Computed values

In diffusion along the Σ11 symmetric tilt grain boundary of fcc Ir with boundary plane (113) and tilt axis [1-10] by RPBE (remark: the same calculation in r2SCAN missed its lab check) → migration barrier of the pair of substitutional In and a vacancy on Ir sites (along [1-10]) 2.03 eV, migration barrier of the pair of substitutional In and a vacancy on Ir sites (along [33-2]) 2.87 eV